At the r²SCAN level, titanite-type CaSi2O5 (110) (O termination above CaSi) shows an outer atoms move out from slab middle (O) of -0.30 Å.
According to r2SCAN+U, monoclinic MnBa3Sb2O9 (021) (#15) (BaO termination above half a layer of Mn and Ba2O6) has a filled surface states above valence top of 0.25 eV, an empty surface states below conduction bottom of 1.21 eV and a tensile surface stress averaged over directions of 0.7 N/m.
At the HSE level, wolframite-type TaGaO4 (010) (2 O termination above Ga, from the bulk band edges) shows an ionization energy of 8.48 eV.
According to r2SCAN+rVV10 with HSE06 band edges, an arsenic-on-indium antisite (As_In) in tetragonal InAsS4 (#82) has a zero phonon line (electron capture at charge +1) of 2.08 eV, a relaxation energy (electron capture at charge +1) of 0.66 eV, a mean phonon energy (electron capture at charge +1) of 32 meV, a lower bound on the Huang Rhys factor (electron capture at charge +1) of 20.6, a classical barrier to nonradiative capture (electron capture at charge +1) of 0.75 eV and an emission peak if radiative (electron capture at charge +1) of 1.41 eV.